Simulation summary

[r²SCAN+rVV10] short-circuited Pt(111)/Hf0.5Zr0.5O2(111)/Pt(111) capacitor with the film in the ferroelectric Pca2_1 phase, 6 cation planes thick, ordered alloy, fcc Pt strained to fit the film, abrupt single-domain model, polarization counted from cubic fluorite, polarized from bottom to top, with one O vacancy just under cation plane 6 from the bottom (by its place in the cubic fluorite), on a site that is fourfold in the bulk, one per 45 Å², neutral cell (remark: not checked against measurements; an electrode reconstructed; includes a slide or shear of the stack; includes the electrode's rearranging): vacancy formation energy (relative to O2 at 0 K, uncorrected) = 5.15 eV
[r²SCAN+rVV10] a shorted capacitor of wurtzite Al0.67Sc0.33N (0001) between Si-ended NiSi2(111) electrodes, 8 cation planes thick, ordered alloy with zigzag chains of the rarer cation, fluorite-type NiSi2 strained to fit the film, abrupt single-domain model, polarized from bottom to top, with one N vacancy in the outermost layer at the top interface, one per 83 Å², neutral cell (remark: not checked against measurements; includes a slide or shear of the stack): vacancy formation energy (relative to N2 at 0 K, uncorrected) = 3.73 eV
[PBEsol on r²SCAN+rVV10 geometries] ferroelectric Pca2_1 Hf0.5Zr0.5O2(001) film sandwiched between Ru(0001) electrodes under short-circuit conditions, 8 cation planes thick, ordered alloy, hcp Ru strained to fit the film, abrupt single-domain model, polarization counted from cubic fluorite, polarized from bottom to top, with one O vacancy in the outermost layer at the top interface, one per 79 Å², neutral cell (remark: not checked against measurements; the electrode is strained by up to 5.9%): vacancy formation energy (relative to O2 at 0 K, uncorrected) = 3.82 eV
[RPBE on r²SCAN+rVV10 geometries] a shorted capacitor of polar (Pca21) HfO2 (111) between Ru(0001) electrodes, 6 cation planes thick, hcp Ru strained to fit the film, abrupt single-domain model, polarization counted from cubic fluorite, polarized from bottom to top, with one O vacancy just under cation plane 3 from the bottom (by its place in the cubic fluorite), on a site that is fourfold in the bulk, one per 45 Å², neutral cell (remark: not checked against measurements): vacancy formation energy (relative to O2 at 0 K, uncorrected) = 5.59 eV
[RPBE on r²SCAN+rVV10 geometries] ferroelectric Pca2_1 ZrO2(111) film sandwiched between Ru(0001) electrodes under short-circuit conditions, 6 cation planes thick, hcp Ru strained to fit the film, abrupt single-domain model, polarization counted from cubic fluorite, polarized from bottom to top, with one O vacancy just under cation plane 3 from the bottom (by its place in the cubic fluorite), on a site that is threefold in the bulk, one per 46 Å², neutral cell (remark: not checked against measurements; includes a change in the film far from the defect): vacancy formation energy (relative to O2 at 0 K, uncorrected) = 5.30 eV